Computed values

PET-OMat-S (machine-learned potential) gives tetragonal ordered Ir$_3$Sn$_{0.75}$Ge$_{0.25}$ [P$\bar{4}$2m, tetragonal] (remark: doubtful: the cell and its end members may not have kept one structure) an E$_{mix}$ (ref. Ir$_3$Ge and Ir$_3$Sn, both I4/mcm) of 30.86 meV atom⁻¹.